Computed values

Crystal, Space group, Method, G [GPa], Elastic modulus [GPa], Poisson ratio, Crystallographic density Dx [g/cm3], Bulk modulus (K) [GPa], A^U
Cr2NiRh, "P4/mmm, tetragonal", r2SCAN, 106, 264, 0.24, 8.75, 169, 0.98
Zr3Pd2In3, "P-62m, hexagonal", r2SCAN, 45.8, 122, 0.33, 8.43, 116, 0.84
NiIrO4, Cmmm, r²SCAN+U, 86.9, 226, 0.30, 8.41, 186, 2.2
BaPd5Si3, Cmcm, r2SCAN, 44.5, 119, 0.34, 7.80, 124, 1.0
Y2CrRuO7, "Imma, orthorhombic", r²SCAN+U, 105, 266, 0.27, 5.73, 194, 0.01
Sc12HfAl3, "P4/mmm, tetragonal", r2SCAN, 41.4, 102, 0.24, 3.69, 64.5, 0.85
Na4Ga2S5, P21/c, r2SCAN, 18.4, 46.2, 0.26, 2.69, 30.9, 0.15
CaRhIrAl2, "P4/nmm, tetragonal", r2SCAN, 38.0, 103, 0.36, 7.18, 120, 0.18